- amorphous InGaZnO4 with a low mass density of 5.53 g cm⁻³, In atom (bonded to 5 O; 3.57 Å from the defect) at an O vacancy holding one H (charge -1; as H on metal; the missing O was bonded to 2 In and 1 Zn; nearest metals In at 2.0 Å, In at 2.1 Å, Zn at 2.7 Å, Zn at 3.5 Å and In at 3.6 Å): HSE06 on r2SCAN geometries (remark: such values missed their lab check, which had only other elements; a learned potential made the glass; it may ionize in a larger cell; metals trap two of the electrons, and in HSE06 such forms are almost never as stable as charge +1; the sign means little, as η is near 1) ¹¹⁵In nuclear quadrupole coupling constant (C_Q) 400 MHz
- OH-terminated amorphous SiO2 (4.1 OH nm⁻²), bis(cyclopentadienyl)ruthenium adsorbed on a full inhibitor layer of trimethoxy(propyl)silane (bound by Si(nPr)(OMe)3 + H* → SiC5H13O2* + CH4O; 2.8 per nm²), in-plane cell area 1.45 nm², pressure of the gas 10 Pa: transition-state theory on HSE06-D3(BJ)//r2SCAN+rVV10 (remark: not checked against measurements; one patch of a glass that a learned potential made; the slab has a lower form; with estimated vibrations) log10 θ_eq of the intact molecule at 250 °C, neglecting reactions -7.9
- amorphous HfO2 with 6.7 F/nm², etch step *HfF4 + *O + HF(g) + H2O(g) → *HfF4-F + *O-H + H2O(g) (HF splitting its H-F bond over HfF4 and O, with H2O as the proton's relay), initial first coordination shell of one Hf: O at 1.96, 2.03, 2.03 Å and F at 2.16, 2.18, 2.25, 2.43 Å, in-plane cell area 1.19 nm²: r2SCAN+rVV10 (remark: not checked against measurements; a barrierless path may exist; a higher saddle may lie on the way; one patch of a glass that a learned potential made; one site of one small amorphous model; other bonds change too; the saddle covers only a later part of the step; the surface is metastable, as it has a lower form) effective activation energy E_a,eff (largest uphill climb from any state to a later one, desorption included) 0.64 eV
- elementary step *Zn(C2H5) + *MoO2I2 → *Zn(C2H5)I + *MoO2I on the Mo(110) surface: r2SCAN+rVV10//rev-vdW-DF2 (remark: the same calculation in rev-vdW-DF2 missed its lab check; close to its periodic image, so may depend on the cell's size; no saddle, and the path may rise further; a reactant or product has no intact minimum) E_a along the proposed path (from separately adsorbed reactants) 0.65 eV